DFT results

CaCu₂O₃ [Pmmn], silver replacing copper (AgCu), 1/16 substitution by LDA (remark: doubtful: it includes the strain energy of another functional's geometry) => energy of substitution 1.02 eV
Bi2OS2 [Cmme], Sb substituting for S (4-fold site), 1 in 12 by PET-OMat-S (machine-learned potential) (remark: doubtful: it includes the strain energy of another functional's geometry) => energy of substitution 1.70 eV
CaNi₃Al₂ [P6/mmm], barium replacing calcium (BaCa), 1/6 substitution by HSE => energy of substitution 1.09 eV
langasite-type Ba₃Ga₃Si₂NbO₁₄, germanium replacing silicon (GeSi), 1/4 substitution by mBEEF (remark: doubtful: it includes the strain energy of another functional's geometry) => energy of substitution 3.65 eV
GeSi7 [Pmn21], Sn substituting for Ge, 1 in 4 by PET-OMat-S (machine-learned potential) => energy of substitution 0.53 eV
thortveitite-type YDS, hafnium replacing yttrium (HfY), 1/6 substitution by BEEF-vdW => energy of substitution 2.94 eV
BaW₄O₁₂ [Im3̄m], molybdenum replacing tungsten (MoW), 1/8 substitution by PET-OMAD-S (machine-learned potential) => energy of substitution 0.71 eV
TiTaMoAl [P4mm], niobium replacing tantalum (NbTa), 1/8 substitution by r²SCAN => energy of substitution -0.02 eV
Ta5Mo [P-3m1], W substituting for Mo, 1 in 6 by r²SCAN => energy of substitution 0.15 eV
In₂Ti₂O₇ [C2/m], hydrogen replacing oxygen (HO) (2-fold site), 1/21 substitution by SOGGA11 (remark: doubtful: it includes the strain energy of another functional's geometry) => energy of substitution 4.85 eV
Mg₃Nb₆O₁₁ [P3̄m1], beryllium replacing magnesium (BeMg) (4-fold site), 1/9 substitution by BEEF-vdW (remark: doubtful: it includes the strain energy of another functional's geometry) => energy of substitution 1.41 eV
wurtzite silicon carbide, selenium replacing carbon (SeC), 1/36 substitution by r2SCAN+D3(BJ)-ATM => energy of substitution 6.26 eV
Sr₂HfAlO₆ [Fm3̄m], calcium replacing strontium (CaSr), 1/8 substitution by PET-OMat-S (machine-learned potential) => energy of substitution 0.35 eV
Ag3Te2 [P2], Au substituting for Ag (10-fold site), 1 in 18 by HSE => energy of substitution 0.16 eV
GdBiO4 [C2/c], Sb substituting for Bi, 1 in 4 by r²SCAN => energy of substitution -2.19 eV
TiTa₅C₃ [R3], molybdenum replacing tantalum (MoTa) (site 2 of 3), 1/20 substitution by HSE => energy of substitution 0.83 eV